Al<sub>3</sub>Co<sub>4</sub>Nb (I4/mmm, No. 139), -1% (001) biaxial strain by MACE-MPA-0 (machine-learned potential) => strain-induced change in total energy 1.125 meV per atom, average in-plane stress (tensile positive) -1.420 GPa
corundum-type Ta<sub>2</sub>Mg<sub>4</sub>O<sub>9</sub>, -0.75% (0001) biaxial strain by MACE-MPA-0 (machine-learned potential) => strain-induced change in total energy 1.292 meV per atom, average in-plane stress (tensile positive) -2.495 GPa
ZrHf<sub>3</sub>O<sub>8</sub> (Amm2, No. 38), +2% (001) biaxial strain by TM => strain-induced change in total energy 15.21 meV per atom, average in-plane stress (tensile positive) 11.10 GPa
NiCoZr<sub>2</sub> (Amm2, No. 38), -3% [001] uniaxial strain by EAM (force field) (remark: doubtful: it relaxed to a cell whose proportions differ from the given one's by over 8%) => strain-induced change in total energy 8.269 meV per atom, tension-positive uniaxial stress -5.626 GPa
trilithium vanadate (Li<sub>3</sub>VO<sub>4</sub>) (P2/c, No. 13), uniaxial strain ∥ [010]: -3%, transverse dimensions constant by PET-MAD-S 1.6+D3(BJ) (machine-learned potential) => strain-induced change in total energy 4.841 meV per atom, tension-positive uniaxial stress -6.691 GPa
Ta11NbCr4 (Pm-3m), +2% uniaxial strain along [111], other dimensions held by PET-OMat-S (machine-learned potential) => strain-induced change in total energy 4.488 meV per atom, tension-positive uniaxial stress 4.226 GPa
HgZn<sub>3</sub>MnZr (R3m, No. 160), +2.4% [0001] uniaxial strain by r²SCAN (remark: doubtful) => strain-induced change in total energy 2.671 meV per atom, tension-positive uniaxial stress 1.797 GPa
RuO4 (C2/c), +2% biaxial strain in the (001) plane, other dimensions held by rev-vdW-DF2 => strain-induced change in total energy 0.105 meV per atom, average in-plane stress (tensile positive) 0.478 GPa
Ga<sub>3</sub>InP<sub>2</sub>Sb<sub>2</sub> (Cmm2, No. 35), -1.5% [100] uniaxial strain by N12 => strain-induced change in total energy 1.756 meV per atom, tension-positive uniaxial stress -1.440 GPa
In<sub>3</sub>PAsSb (Pm, No. 6), -1% (001) biaxial strain by PET-OMAD-S (machine-learned potential) => strain-induced change in total energy 1.940 meV per atom, average in-plane stress (tensile positive) -1.073 GPa
GePb8C3 (P3m1), -1% biaxial strain in the (0001) plane by r2SCAN+rVV10 (remark: doubtful) => strain-induced change in total energy 2.022 meV per atom
Al<sub>3</sub>InP<sub>3</sub>Sb (Pmm2, No. 25), +2% [001] uniaxial strain by MACE-MPA-0 (machine-learned potential) => strain-induced change in total energy 1.782 meV per atom, tension-positive uniaxial stress 1.215 GPa
Hg<sub>2</sub>Sr<sub>3</sub>P<sub>4</sub> (C2/m, No. 12), +2% (010) biaxial strain by r²SCAN => strain-induced change in total energy 5.916 meV per atom, average in-plane stress (tensile positive) 1.924 GPa
SiSn (I-4, No. 82), +1.6% (001) biaxial strain by BEEF-vdW => strain-induced change in total energy 4.164 meV per atom, average in-plane stress (tensile positive) 1.472 GPa
Mg<sub>3</sub>Hg<sub>2</sub>SSe<sub>4</sub> (R3m, No. 160), uniaxial strain ∥ [0001]: +2.4%, transverse dimensions constant by r²SCAN => strain-induced change in total energy 3.887 meV per atom, tension-positive uniaxial stress 1.968 GPa
SrCuMnGe2 (I-4m2), +2% uniaxial strain along [001] by HSE06 (remark: doubtful) => strain-induced change in total energy 2.159 meV per atom, tension-positive uniaxial stress 1.661 GPa
Ga2Al2B3As7 (R3m), -1.5% biaxial strain in the (0001) plane by r²SCAN => strain-induced change in total energy 5.440 meV per atom, average in-plane stress (tensile positive) -3.146 GPa
Y3Cu2Pd2Ga4 (Cm), +1.5% biaxial strain in the (001) plane by SevenNet-0 (machine-learned potential) => strain-induced change in total energy 1.805 meV per atom, average in-plane stress (tensile positive) 1.032 GPa
rock salt yttrium(III) nitride (Fm-3m, No. 225), -1.5% (111) biaxial strain by r²SCAN => strain-induced change in total energy 8.204 meV per atom, average in-plane stress (tensile positive) -6.115 GPa
SnGe<sub>4</sub>S<sub>3</sub>Te<sub>2</sub> (R3m, No. 160), +0.8% (0001) biaxial strain by PET-OMAD-S (machine-learned potential) => strain-induced change in total energy 0.685 meV per atom, average in-plane stress (tensile positive) 0.605 GPa
SnBi<sub>2</sub>SrO<sub>6</sub> (R3, No. 146), -0.8% (10-10) biaxial strain by GGA-PBEsol => strain-induced change in total energy 0.519 meV per atom, average in-plane stress (tensile positive) -0.518 GPa
Zn<sub>2</sub>MgO<sub>3</sub> (P3m1, No. 156), +2.4% [11-20] uniaxial strain by GGA-PBEsol => strain-induced change in total energy 2.487 meV per atom, tension-positive uniaxial stress 2.763 GPa
L12 Fe<sub>3</sub>Ge, -2% [001] uniaxial strain by r²SCAN (remark: doubtful) => strain-induced change in total energy 1.452 meV per atom, tension-positive uniaxial stress -2.073 GPa
Sb2Se2Te (R-3m), -2% uniaxial strain along [0001] by rVV10 => strain-induced change in total energy 1.362 meV per atom, tension-positive uniaxial stress -0.734 GPa
AsTe (Fm-3m), +3.6% shear strain between [001] and [110] by r²SCAN (remark: doubtful: the k-mesh, or the interpolation on it, may be too coarse) => strain-induced change in total energy 0.728 meV per atom, shear stress σ<sub>s</sub> 0.347 GPa
Hf<sub>3</sub>Br<sub>2</sub>Cl<sub>4</sub> (P3m1, No. 156), -2.25% (0001) biaxial strain by PET-OMat-S+D3(BJ) (machine-learned potential) => strain-induced change in total energy 10.81 meV per atom, average in-plane stress (tensile positive) -3.831 GPa
AlGa<sub>4</sub>Ir (I4/mcm, No. 140), -3.6% biaxial strain in (001), no Poisson relaxation by PET-MAD-S 1.6 (machine-learned potential) => strain-induced change in total energy 32.93 meV per atom, average in-plane stress (tensile positive) -9.708 GPa
platinum(IV) fluoride (PtF<sub>4</sub>) (I4<sub>1</sub>md, No. 109), +1.5% [110] uniaxial strain by PET-OMAD-S (machine-learned potential) => strain-induced change in total energy -0.299 meV per atom, tension-positive uniaxial stress 0.368 GPa
NbCsRb<sub>2</sub>O<sub>4</sub> (I-42m, No. 121), [001]–[100] shear strain: +3% by PET-OMat-S+D3(BJ) (machine-learned potential) => strain-induced change in total energy 0.907 meV per atom, shear stress σ<sub>s</sub> 0.387 GPa
Y2Pd3ZnSi4 (P-4m2), -1% biaxial strain in the (001) plane by HSE06 (remark: doubtful) => strain-induced change in total energy 0.956 meV per atom
Hg<sub>4</sub>Mg<sub>2</sub>SSe<sub>5</sub> (P3m1, No. 156), -1% (0001) biaxial strain by GGA-PBEsol => strain-induced change in total energy 1.441 meV per atom, average in-plane stress (tensile positive) -0.823 GPa
dizirconium silicide (Zr<sub>2</sub>Si) (Pnma, No. 62), -1.2% (001) biaxial strain by PET-MAD-S 1.6 (machine-learned potential) => strain-induced change in total energy 3.344 meV per atom, average in-plane stress (tensile positive) -2.280 GPa